Calculated properties

Calculations on ZrAuAl (F4̄3m) with MS2 yield a volume of 21 Å³/atom.

Calculations on NiCuSn₄ (P4/mmm) (+1.2% shear, axes [110] and [001]) with SevenNet-0 (machine-learned potential) (remark: without LO-TO splitting) yield a top optical phonon of 134 cm-1.

Calculations on CsRbGeCl₄ (I4mm) (uniaxial strain ε = +1% along [110]) with HSE yield a computed smallest direct gap of 2.321 eV, an energy relative to the unstrained cell of 0.231 meV/atom and a uniaxial stress, positive in tension of 0.217 GPa.

With r²SCAN, we obtain for CrRh₄ (I4/m) a net moment of 0.3 μB/atom.